Computed values

Within r2SCAN+rVV10, amorphous SiO2-doped La2O3 (21.4 mol% SiO2) (remark: a learned potential made the glass) is found to have a Cahill-Pohl minimum thermal conductivity at 300 K of 0.70 W/(m·K), a high-temperature minimum thermal conductivity (Cahill model) of 0.76 W/(m·K), a longitudinal speed of sound of 4.40 km/s and a transverse elastic wave velocity of 2.20 km/s.
Within r2SCAN+rVV10, amorphous Te47S21Sb17Ge15 (remark: a learned potential made the glass; its conductivities tend to be high) is found to have a Cahill-Pohl minimum thermal conductivity at 300 K of 0.25 W/(m·K), a high-temperature minimum thermal conductivity (Cahill model) of 0.25 W/(m·K), a longitudinal speed of sound of 2.22 km/s and a transverse elastic wave velocity of 1.21 km/s.
Within r2SCAN+rVV10, amorphous Se44Ge37Sb19 (remark: a learned potential made the glass; its conductivities tend to be high) is found to have a Cahill-Pohl minimum thermal conductivity at 300 K of 0.34 W/(m·K), a high-temperature minimum thermal conductivity (Cahill model) of 0.35 W/(m·K), a longitudinal speed of sound of 2.74 km/s and a transverse elastic wave velocity of 1.52 km/s.
amorphous Ge34Ga20Te30Se16 was studied in r2SCAN+rVV10 (remark: a learned potential made the glass; its conductivities tend to be high), where its Cahill-Pohl minimum thermal conductivity at 300 K equals 0.37 W/(m·K), its high-temperature minimum thermal conductivity (Cahill model) equals 0.38 W/(m·K), its longitudinal speed of sound equals 2.95 km/s and its transverse elastic wave velocity equals 1.68 km/s.
Within r2SCAN+rVV10, amorphous Al2O3-SiO2-ZrO2 (40.6 mol% SiO2 and 9 mol% ZrO2, balance Al2O3) (remark: a learned potential made the glass) is found to have a Cahill-Pohl minimum thermal conductivity at 300 K of 1.3 W/(m·K), a high-temperature minimum thermal conductivity (Cahill model) of 1.7 W/(m·K), a longitudinal speed of sound of 7.13 km/s and a transverse elastic wave velocity of 4.06 km/s.
amorphous S65Ga30As5 was studied in r2SCAN+rVV10 (remark: a learned potential made the glass; its conductivities tend to be high), where its Cahill-Pohl minimum thermal conductivity at 300 K equals 0.49 W/(m·K), its high-temperature minimum thermal conductivity (Cahill model) equals 0.50 W/(m·K), its longitudinal speed of sound equals 3.54 km/s and its transverse elastic wave velocity equals 1.98 km/s.
amorphous HfO2-SiO2-MgO (35 mol% SiO2 and 8 mol% MgO, balance HfO2) was studied in r2SCAN+rVV10 (remark: a learned potential made the glass), where its Cahill-Pohl minimum thermal conductivity at 300 K equals 0.91 W/(m·K), its high-temperature minimum thermal conductivity (Cahill model) equals 1.0 W/(m·K), its longitudinal speed of sound equals 4.78 km/s and its transverse elastic wave velocity equals 2.58 km/s.
amorphous Zn0.46In0.35Ga0.19O1.27 was studied in r2SCAN+rVV10 (remark: a learned potential made the glass), where its Cahill-Pohl minimum thermal conductivity at 300 K equals 0.92 W/(m·K), its high-temperature minimum thermal conductivity (Cahill model) equals 1.0 W/(m·K), its longitudinal speed of sound equals 5.01 km/s and its transverse elastic wave velocity equals 2.49 km/s.